Calculated properties

With TASK on r2SCAN geometries, we obtain for ZnO (P63mc) with Lu on 2.78% of the Zn sites (1.2×10²¹ cm⁻³) (periodic array of neutral dopants, at the undoped r2SCAN lattice, no spin-orbit coupling) (remark: the same calculation in HSE06 missed its lab check) a height of the Fermi level above the valence band top of 3.181 eV, an increase in the optical absorption threshold energy of 1.255 eV, a m*_opt (electrons) of 0.461 m0 and an intraband plasma frequency of 1.88 eV. Calculations on the formation of [Co(C3H2O4)(H2O)4]⁺ from [Co(H2O)6]³⁺ and C3H2O4²⁻ in aqueous solution with release of 2 H2O (ligand, in any protonation state: malonate) with ωB97M-V/SMD//B3LYP-D4 with 12 explicit outer waters (remark: this method missed its lab check; the method's mean absolute error on like measurements is 1.8 log units; a structure keeps a stray imaginary mode) yield a log10 of the stability constant at 25 °C of 14.2 and a standard Gibbs free energy of reaction at 25 °C of -80.9 kJ mol⁻¹. With PBEsol + Boltzmann transport with a constant mean free path, we obtain for AlB2-type TiB2 (structure optimized with r2SCAN) (remark: the same calculation in r2SCAN missed its lab check) a 295 K Hall concentration (unsigned, from the mean Hall coefficient) of 0.304 ×10²² cm⁻³ and a μ_H/λ at 295 K (mean free path λ in nm) of 8.97 cm²/(V s). With scalar-relativistic PBE0, we obtain for a pair of neutral Cd and Cs atoms in vacuum (lowest-energy electronic solution found, head-on encounter, energy as E_CM) (remark: not checked against measurements) a closest-approach distance at 1 eV of 2.840 Å, a closest-approach distance at 3 eV of 2.379 Å, a closest-approach distance at 10 eV of 1.938 Å, a closest-approach distance at 30 eV of 1.592 Å, a closest-approach distance at 100 eV of 1.260 Å and a closest-approach distance at 300 eV of 1.000 Å. With PBEsol, we obtain for a single Rh adatom on bare α-Al2O3(0001) (unreacted with the surface) (remark: the same calculation in r2SCAN+rVV10 missed its lab check) an adatom adsorption energy vs. free atom, sign chosen so that positive means bound of 2.47 eV. Calculations on the reaction GeH4(g) + H* → GeH3* + H2(g) (exchange with a surface group; the molecule's Ge atom gives one of its own H atoms to the leaving group, and takes the surface's) at a surface Si atom on Si(111)-H surface (A = 1.15 nm² per surface cell) with r2SCAN+rVV10 (remark: not checked against measurements; the saddle covers only part of the step) yield a transition-state energy relative to the adsorbed state of 2.08 eV, a relative energy of the transition state (zero = separated reactants) of 1.95 eV, an activation energy of the reverse reaction starting from the adsorbed products of 2.30 eV and an E_a,overall incl. desorption (largest energy increase from any state to a later one) of 2.08 eV. With scalar-relativistic CCSD(T), we obtain for an isolated pair of neutral Na and Sn atoms (lowest electronic state found, head-on collision, by centre-of-mass energy) (remark: not checked against measurements) a closest-approach distance at 1 eV of 2.062 Å, a closest-approach distance at 3 eV of 1.873 Å, a closest-approach distance at 10 eV of 1.563 Å, a closest-approach distance at 30 eV of 1.271 Å, a closest-approach distance at 100 eV of 0.995 Å and a closest-approach distance at 300 eV of 0.749 Å. Calculations on the reaction SiCl2(g) + CH3* → CH2(SiHCl2)* (insertion in a surface bond) at a surface C atom on otherwise H-passivated 4H-SiC(000-1) (next to an H-covered C atom, in-plane cell area 0.98 nm²) with ωB97M-V//r2SCAN+rVV10 with a CCSD(T) cluster correction (remark: not checked against measurements) yield an adsorption energy prior to reaction, negative for binding of -0.28 eV and an energy of the product relative to the separated reactants of -1.56 eV. With transition-state theory on HSE06-D3(BJ)//r2SCAN+rVV10, we obtain for the reaction [C5H7O2]* + WF6 → F* + [C5H7O2]WF5 at a full inhibitor layer of acetylacetone (enol) (bound by Hacac + NH2* → C5H7O2* + NH3; 3.4 per nm²) on amorphous Si3N4 with 4.3 NH2 and 4.3 NH per nm² (1.16 nm² cell, gas at 10 Pa) (remark: not checked against measurements; a higher saddle may lie on the way; an unconfirmed saddle; its edge-sharing tetrahedra may be unusually reactive; one patch of a glass that a learned potential made; the slab has a lower form; with estimated vibrations) a log10 of the net turnover frequency in s⁻¹ at 250 °C, neglecting competing reactions of -29.6, a log10 of the net turnover frequency in s⁻¹ at 400 °C, neglecting competing reactions of -22.8 and a log10 of the net turnover frequency in s⁻¹ at 550 °C, neglecting competing reactions of -18.5. Calculations on the reaction Si* + F* + C2H6(g) → Si(C2H5)* + HF(g) at a top Si atom (originally bonded to 3 O and 1 F) on a-SiO2 with an areal fluorine density of 4.1×10¹⁴ cm⁻² (surface area of 1.45 nm² per cell) with ωB97M-V//r2SCAN+rVV10 (remark: not checked against measurements; one patch of a glass that a learned potential made) yield a ΔE_uptake of the ligand of 1.38 eV. Calculations on an O atom (bonded to 4 In; to 3 In without the defect; 3.66 Å from the defect) at an O vacancy holding one H (charge -1; as H on metal; the missing O was bonded to 3 In; nearest metals In at 2.1 Å, In at 2.4 Å, In at 2.5 Å, In at 3.2 Å and In at 3.6 Å) in amorphous In2O3 with LAK on r2SCAN geometries (remark: such values missed their lab check; a learned potential made the glass; it may ionize in a larger cell; metals trap two of the electrons, and in HSE06 such forms are almost never as stable as charge +1; includes a lasting rearrangement of the glass) yield a C_Q(¹⁷O) of 2.00 MHz. With rev-vdW-DF2//r2SCAN+rVV10, we obtain for the etch step *PtCl3 + *Cl → PtCl4(g) (the Pt is an adatom, and takes Cl from the terrace) on Pt(111) + 0.9 Cl nm⁻² (terrace) (surface area of 1.07 nm² per cell) (remark: not checked against measurements; its electronic state is in doubt) an activation energy of 0.48 eV and an E_a,rev (from the adsorbed products) of 0.45 eV. With r2SCAN on r2SCAN+rVV10 geometries, we obtain for the reaction Si-CH3 + CH3OH → Si-OCH3 + CH4 of one molecule with one Si-CH3 bond in hydrogenated amorphous silicon carbon nitride (SiCN:H) with 39 at.% H (model composition Si36N22C28H54) (at one 1.87 Å Si–C linkage selected for a low-energy saddle point, target Si bonded to 2 N and 2 C, leaving C to 3 H and 1 Si, with Si–C–X angles of 109°, 110° and 114°) (remark: barely checked against measurements; the glass is a bond-switching model; probably about 0.2 eV too low, to judge by coupled cluster on molecules) an energy of the activated complex relative to the free gas and the bare glass of 1.62 eV and an energy barrier relative to the most stable pre-reaction complex at the bond of 1.66 eV. Calculations on gaseous TiCp(NMe2)⁻ (quartet, anion of: (cyclopentadienyl)(dimethylamido)titanium) with r2SCAN-D4//ωB97X-D3(BJ) (remark: the doublet is spin-contaminated, so the true gap may differ much; a ground state's spin is unsure; more diffuse functions might bind the anion more) yield an electronic energy of the doublet relative to the quartet of 0.17 eV. With r2SCAN+rVV10, we obtain for an Ar_{i} center in 2H-WS2 a Bader charge of the Ar atom in charge state 0 of -0.01 e. With r2SCAN, we obtain for wz-GaN with a cation-site Gd concentration of 8.33% ((0001) film, ε_xx = ε_yy = +3%, single SQS cell (Ga44Gd4N48)) (remark: not checked against measurements) an a lattice parameter of 3.340 Å and a c lattice parameter of 5.136 Å.